First-principles data

* initially bare Al(110), after adsorbing 26.7 F per nm², 0.90 nm² cell: r²SCAN+rVV10 (remark: a rebuilt layer, which a real surface needn't reach) d(F-Al), mean for added F bonded to 2 Al 1.827 angstrom